Computed values

[DFT-PBEsol] orthorhombic NiSi (space group Pnma), B randomly substituted for Si, 6.2 defects per 100 lattice sites, i.e. 12% of the Si sublattice (remark: a cell changed shape, which a film might not allow): root-mean-square displacement of the atoms from their lattice sites = 0.14 Å, largest principal strain against the perfect crystal at equal volume (in any cell, uncertain by up to 2 points) = 4.2 %
[DFT-PBEsol] tetragonal Al3Ru2 (space group I4/mmm), anti-site disordering, S_LRO = 0.75, versus 1 for the ordered crystal and 0 for random site occupancy: root-mean-square displacement of the atoms from their lattice sites = 0.18 Å, largest principal strain against the perfect crystal at equal volume (in any cell, uncertain by up to 2 points) = 2.4 %
[DFT-PBEsol] cubic Ir (space group Fm-3m), O atoms randomly occupying interstitial sites, 12.0 defects per 100 lattice sites: root-mean-square displacement of the atoms from their lattice sites = 0.24 Å, largest principal strain against the perfect crystal at equal volume (in any cell, uncertain by up to 2 points) = 0.7 %, mean number of Ir neighbors of an interstitial = 4
[DFT-PBEsol] cubic RuSi (space group Pm-3m), anti-site disordering, S_LRO = 0.75, versus 1 for the ordered crystal and 0 for random site occupancy (remark: the lattice partly rebuilt itself on relaxing; a cell changed shape, which a film might not allow; not fully relaxed): root-mean-square displacement of the atoms from their lattice sites = 0.39 Å, largest principal strain against the perfect crystal at equal volume (in any cell, uncertain by up to 2 points) = 3.6 %
[DFT-PBEsol] cubic AlRh (space group Pm-3m), Ru randomly substituted for Rh, 11.8 defects per 100 lattice sites, i.e. 24% of the Rh sublattice: root-mean-square displacement of the atoms from their lattice sites = 0.03 Å, largest principal strain against the perfect crystal at equal volume (in any cell, uncertain by up to 2 points) = 0.2 %
[DFT-PBEsol] orthorhombic ZrSi2 (space group Cmcm), Zr randomly substituted for Si, 5.9 defects per 100 lattice sites, i.e. 9% of the Si sublattice (remark: the lattice partly rebuilt itself on relaxing): root-mean-square displacement of the atoms from their lattice sites = 0.31 Å, largest principal strain against the perfect crystal at equal volume (in any cell, uncertain by up to 2 points) = 2.8 %
[DFT-PBEsol] Al3Ti (space group I4/mmm), randomly placed Al atoms on Ti sites, D022 structure, 6.2 per 100 lattice sites, or 25% of the Ti sites: root-mean-square displacement of the atoms from their lattice sites = 0.07 Å, largest principal strain against the perfect crystal at equal volume (in any cell, uncertain by up to 2 points) = 2.7 %
[DFT-PBEsol] tetragonal AlTi (space group P4/mmm), O atoms randomly occupying interstitial sites, 11.8 defects per 100 lattice sites: root-mean-square displacement of the atoms from their lattice sites = 0.13 Å, largest principal strain against the perfect crystal at equal volume (in any cell, uncertain by up to 2 points) = 1.4 %, mean number of Al neighbors of an interstitial = 1.2, mean number of Ti neighbors of an interstitial = 4
[DFT-PBEsol] cubic AlRu (space group Pm-3m), Cl randomly substituted for Ru, 11.8 defects per 100 lattice sites, i.e. 24% of the Ru sublattice (remark: the lattice partly rebuilt itself on relaxing): root-mean-square displacement of the atoms from their lattice sites = 0.37 Å, largest principal strain against the perfect crystal at equal volume (in any cell, uncertain by up to 2 points) = 1.3 %
[DFT-PBEsol] NiAl (space group Pm-3m), randomly placed interstitial H atoms, 6.1 per 100 lattice sites: root-mean-square displacement of the atoms from their lattice sites = 0.06 Å, largest principal strain against the perfect crystal at equal volume (in any cell, uncertain by up to 2 points) = 0.3 %, mean number of Ni neighbors of an interstitial = 2, mean number of Al neighbors of an interstitial = 0.1
[DFT-PBEsol] cubic CoSi2 (space group Fm-3m), C randomly substituted for Si, 12.1 defects per 100 lattice sites, i.e. 18% of the Si sublattice (remark: the lattice partly rebuilt itself on relaxing; not fully relaxed): root-mean-square displacement of the atoms from their lattice sites = 0.47 Å, largest principal strain against the perfect crystal at equal volume (in any cell, uncertain by up to 2 points) = 2.5 %
[DFT-PBEsol] tetragonal AlRe2 (space group I4/mmm), anti-site disordering, S_LRO = 0.74, versus 1 for the ordered crystal and 0 for random site occupancy (remark: a cell changed shape, which a film might not allow): root-mean-square displacement of the atoms from their lattice sites = 0.08 Å, largest principal strain against the perfect crystal at equal volume (in any cell, uncertain by up to 2 points) = 3.4 %